- A15 Nb3Si (space group Pm-3n), +3% biaxial strain in the (001) plane: DFT (PBEsol) density of states within about 0.2 eV of the Fermi level 1.303 states/eV per atom, energy relative to the unstrained cell 31.14 meV/atom, mean in-plane stress, positive in tension 9.808 GPa
- trigonal RbZnGaBr6 (space group P312, no. 149): PET-OMAD-S (machine-learned potential) shear modulus (Hill average) 6.75 GPa, Young's modulus (Hill average) 17.84 GPa, elastic constant C11 35.66 GPa, elastic constant C12 16.48 GPa, elastic constant C13 10.52 GPa, elastic constant C33 16.86 GPa